When Lu2Mn2O3Se2 (space group I4/mmm) (cell parameters taken from Lu2Fe2O3Se2) is calculated with PBEsol, the density of states within about 0.2 eV of the Fermi level is 0.249 states/eV per atom, the spin polarisation near the Fermi level is -8.23 % and the largest spin moment on one atom is 2.918 μB.

When Y5CoAu4 (space group P4/mmm) is calculated with r2SCAN, the density of states within about 0.2 eV of the Fermi level is 0.621 states/eV per atom, the spin polarisation near the Fermi level is 0.40 % and the largest spin moment on one atom is 1.577 μB.